{"formula": "Sn-doped cubic SrTiO3 (Pm-3m) with 12.5% of the Ti sites substituted (2.1×10²¹ cm⁻³)", "case": "neutral dopants in a periodic supercell, undoped r2SCAN lattice parameters, without SOC", "xc": "DFT (r2SCAN)", "remark": "not checked against measurements; forms that distort the whole host were lower", "impurity potential seen by electrons 0.09 eV from E_C at a crystal momentum transfer of 0.80 Å⁻¹ (rms matrix element × V_cell) [eV Å³]": 140}